{"formula": "BGe2Os3Sc3", "sg": "P-6", "xc": "r2SCAN meta-GGA", "density [g cm⁻³]": 10.53, "E_hull (compound itself excluded from the hull) [meV per atom]": 149, "cohesive energy [eV/atom]": 6.18, "D(EF) [per eV per atom]": 0.30}
{"formula": "AuCl", "sg": "I41/amd", "xc": "r2SCAN meta-GGA", "density [g cm⁻³]": 7.46, "cohesive energy [eV/atom]": 2.68, "experimental value": "density = 7.6 g/cm³, cohesive energy = 526 kJ/mol (heats of formation)"}